[HSE] cadmium manganese telluride (CdMn2Te3) [P3m1, trigonal], [0001] axis strained uniaxially by +1%: net magnetic moment = 0.00 μB per atom
[GGA-PBEsol] HfNbP2 [P-6m2]: volume = 16.7 Å³ per atom
[LAK] zincblende SnGe (remark: doubtful: so small a gap may close between the k-points): theoretical band gap = 0.04 eV
[r2SCAN+D3(BJ)] Sn3GeS4Se4 [P-3m1, trigonal]: mean electron effective mass = 0.61 electron masses